Calculated properties

The (001) face of silicon carbide (Pbca) was studied in r2SCAN meta-GGA, where its surface energy γ equals 2.86 J m⁻². Experiment gives SiC (phase not stated) a mean surface energy of 2.8 J/m² (ceramic).
Within r2SCAN+rVV10, LiScS2 (P3m1) is found to have a magnetic moment per atom of 0.00 μB per atom.
The (001) surface of Ba2TiO4 (P21/c) was studied in r2SCAN meta-GGA, where its surface energy γ equals 0.68 J m⁻².
InMoO3 (R-3) was studied in r2SCAN+U, where its volume per atom equals 12.5 Å3/atom.